Computed values

PBEsol predicts that W5Ge (No. 65) has a formation energy of 0.17 eV/atom.
PBEsol gives Hf3Ir4Si4 (No. 71) a formation energy of -1.01 eV/atom.
r²SCAN predicts that NbZrTi2O8 (P422) has a formation energy of -3.28 eV/atom.
PBEsol+D3 predicts that Mg3Cd2ZnTe6 (No. 115) (remark: doubtful: it includes the strain energy of another functional's geometry) has a formation energy of -0.51 eV/atom.
r²SCAN gives Cu2B2SSe3 (No. 7) a formation energy of -0.25 eV/atom.
PBEsol+D3(BJ) gives Li2SnO3 (No. 36) (remark: doubtful: it includes the strain energy of another functional's geometry) a formation energy of -1.86 eV/atom.
PET-OMat-S (machine-learned potential) predicts that PtCoNi2B4 (No. 6) has a formation energy of -0.18 eV/atom.
PBEsol predicts that CoCu3 (No. 59) (remark: not the ground state) has a formation energy of 0.20 eV/atom.
AM05 predicts that La3Sb2Te (No. 164) (remark: doubtful: it includes the strain energy of another functional's geometry) has a formation energy of -1.38 eV/atom.
TM predicts that MgInSnBi (No. 99) has a formation energy of -0.09 eV/atom.
HSE06 gives PdAuSn6 (R-3) a formation energy of -0.10 eV/atom.
PBEsol predicts that MnFe2B4 (No. 71) has a formation energy of -0.41 eV/atom.